monoclinic zirconium dioxide (space group No. 14), carbon–magnesium complex (CO–MgZr), charge +4, at a 3-fold site of O, C1 symmetry, local vibrational mode: the 3rd highest of 3, mostly of atoms other than the defect's C by PBEsol at r2SCAN's lattice (remark: its lab check passed, but had no case like this) => wave number within the harmonic approximation 1066 cm-1
4H-silicon carbide, phosphorus–carbon complex (P_C–C_i), 4H polytype, charge +1, C1 symmetry, local vibrational mode: the highest of 2, mainly a stretch of C-C by PBEsol at r2SCAN's lattice => wave number within the harmonic approximation 1185 cm-1
hydroxylated α-Al2O3(0001), with 15.3 bridging OH per nm², band of the bend of OH bonded to two Al (one mode per cell) at the reacting site after the step O-HfCl3* + H2O → O-HfCl2(OH)* + HCl (earlier: HfCl4 binds at O-H and loses Cl as HCl), 1.4 nm² cell by rev-vdW-DF2 (remark: such values missed their lab check in r2SCAN+rVV10; the product may have lower forms) => wave number (harmonic) 955 cm-1
Si(001)-(2×1):H surface, band of the scissor of BH2 bonded to two Ge (one mode per cell) at the reacting site after the step BH3(g) + H* → BH2* + H2(g) (at a surface Ge atom next to Ge), 2.4 nm² surface cell by rev-vdW-DF2 (remark: the product may have lower forms) => wave number (harmonic) 1056 cm-1
α-quartz silicon dioxide (space group No. 154), carbon–carbon complex (CO–CSi), charge +2, C1 symmetry, local vibrational mode: the 3rd highest of 4 by PBEsol at r2SCAN's lattice (remark: its lab check passed, but had no case like this) => wave number within the harmonic approximation 1430 cm-1
(2×1)-reconstructed Ge(100) surface with each dimer capped by one OH and one H and all OH on the same side of the row, band of the umbrella of CH3 bonded to Si (3 modes per cell) at the reacting site after the step O-H* + SiMe3(NMe2) → O-SiMe3* + HNMe2, 1.3 nm² surface cell by GGA-PBEsol (remark: the product may have lower forms) => harmonic band position averaged over modes with intensities as weights 1210 cm-1
hydroxylated monoclinic HfO2(-111), with 2.3 terminal OH and 2.3 bridging OH per nm², gain peak (mostly the umbrella of CH3 bonded to Si) in the infrared difference spectrum (after less before, reacting groups only, field normal to the surface, 20 cm-1 line width) of the step O-H* + SiMe3(NMe2) → O-SiMe3* + HNMe2, 1.3 nm² cell by r2SCAN+rVV10 (remark: such values missed their lab check in r2SCAN+rVV10; the product may have lower forms) => wave number (harmonic) 1271 cm-1
gaseous ScI2⁺, singlet, cation of: scandium diiodide by ωB97X-D3(BJ) => mode 1 harmonic frequency (3 modes sorted low to high) 51 cm-1, mode 2 harmonic frequency (3 modes sorted low to high) 306 cm-1, mode 3 harmonic frequency (3 modes sorted low to high) 394 cm-1
clean Ru(0001) surface, band of the skeletal bend at N bonded to two C and two Ru (mixed with the antisymmetric Ru-N stretch of N bonded to two C and two Ru; one mode per cell) at the reacting site after the step Hf(NMe2)4 → Hf(NMe2)3* + NMe2*, 1.0 nm² surface cell by r2SCAN+rVV10 (remark: such values missed their lab check in r2SCAN+rVV10; the product may have lower forms) => wave number (harmonic) 409 cm-1, harmonic wavenumber with deuterium substituted for hydrogen 361 cm-1
β-Si3N4(0001) with NH2 and NH coverages of 6.0 and 6.0 nm⁻², band of the rock of CH3 bonded to N (the 2nd highest in wavenumber of 4 such; one mode per cell) at the reacting site after the step N-H* + SiMe3(NMe2) → N-SiMe2(NMe2)* + CH4, 1.5 nm² surface cell by GGA-PBEsol (remark: such values missed their lab check in r2SCAN+rVV10; the product may have lower forms) => wave number (harmonic) 1117 cm-1
HfZrO4 (space group Pc), Al on Zr's site next to interstitial H, polar orthorhombic phase, Hf and Zr in alternate (001) planes, charge -2, C1 symmetry, local vibrational mode: the 2nd highest of 3 by RPBE at r2SCAN's lattice => harmonic wavenumber for a supercell of 96 lattice sites with single-k-point sampling 1150 cm-1
AlN(0001) surface with 75% of the surface Al sites terminated by NH2 and 25% by NH3, band of the antisymmetric N-H stretch of hydrogen-bonded NH3 bonded to Al (3 modes per cell), 1.0 nm² surface cell by r2SCAN+rVV10 (remark: the slab has an unscreened polarization field) => harmonic band position averaged over modes with intensities as weights 3316 cm-1, harmonic wavenumber with deuterium substituted for hydrogen 2442 cm-1
cubic diamond (carbon), nitrogen at an interstitial site (N_i), charge +1, C2 but nearly C2v symmetry, local vibrational mode: the 2nd highest of 3, mostly of atoms other than the defect's N by PBEsol at r2SCAN's lattice => wave number within the harmonic approximation 1546 cm-1
gaseous TiClI, name: chloroiodotitanium by ωB97X-D3(BJ) => mode 1 harmonic frequency (4 modes sorted low to high) 18 cm-1, mode 2 harmonic frequency (4 modes sorted low to high) 25 cm-1, mode 3 harmonic frequency (4 modes sorted low to high) 222 cm-1, mode 4 harmonic frequency (4 modes sorted low to high) 446 cm-1
gaseous MoH2F⁺, quintet, rearranged, cation of: fluorodihydridomolybdenum by ωB97X-D3(BJ) => mode 1 harmonic frequency (6 modes sorted low to high) 254 cm-1, mode 2 harmonic frequency (6 modes sorted low to high) 260 cm-1, mode 3 harmonic frequency (6 modes sorted low to high) 698 cm-1, mode 4 harmonic frequency (6 modes sorted low to high) 736 cm-1, mode 5 harmonic frequency (6 modes sorted low to high) 1059 cm-1, mode 6 harmonic frequency (6 modes sorted low to high) 4004 cm-1